First-principles data

r2SCAN-D4//ωB97X-D3(BJ) predicts that gaseous BCpMe2 (name: (cyclopentadienyl)dimethylborane) (remark: not checked against measurements) has a vertical ionization energy of 8.21 eV, a first adiabatic ionization energy of 7.82 eV, an adiabatic electron affinity of 0.25 eV and a vertical photodetachment energy of the anion of 0.74 eV.

DFT (r2SCAN) predicts that an O atom (bonded to 2 Ga and 2 Zn; 2.74 Å from the defect) at an O vacancy holding two H (charge 0; as two H on metals; the missing O was bonded to 2 Ga and 1 Zn; nearest metals Ga at 1.8 Å, Ga at 2.1 Å, Zn at 2.1 Å, Ga at 3.5 Å and Zn at 3.7 Å) in amorphous Ga-Zn oxide (Ga:Zn = 1:1) (remark: such values missed their lab check; a learned potential made the glass) has an oxygen-17 quadrupolar coupling C_Q of 2.63 MHz and an EFG asymmetry parameter η of 0.15.